Simulation summary

1. Hf2S (dihafnium sulfide) (P63/mmc, no. 194): PBE density of states within about 0.4 eV of the Fermi energy 0.429 states/eV per atom
2. Ca2SnGe (Amm2), (010) surface, 9.3 Å film: r2SCAN specific surface energy 0.96 J m⁻²